Task: estimate the DFT-r2SCAN result for cubic LiMn₂Si [Fm3̄m].
Answer: bulk modulus 70 GPa

Q: What does DFT-r2SCAN give for tetragonal Fe₄CuAl₅ [P4/m]?
A: The bulk modulus is 135 GPa.

Task: estimate the DFT-r2SCAN result for orthorhombic La₃MnFe₂C₆ [Amm2].
Answer: bulk modulus 124 GPa

Q: What does DFT-r2SCAN give for tetragonal CuNbPtS₄ [I4̄]?
A: The bulk modulus is 30 GPa.